{"formula": "3C-silicon carbide", "sg": "F-43m, #216", "case": "hydrogen atom occupying a carbon lattice site (HC), 1E20 defects/cm3 of charge +1, H shifted off its lattice site (interstitial-like, adjacent vacancy), phonon scattering by carriers not included", "xc": "r2SCAN + T-matrix and Boltzmann transport", "remark": "this method missed its lab check on dopants that give free carriers; may not be converged in the phonon mesh", "LTC at 300 K with the defect modelled solely by its mass difference ΔM [W/(m K)]": 480}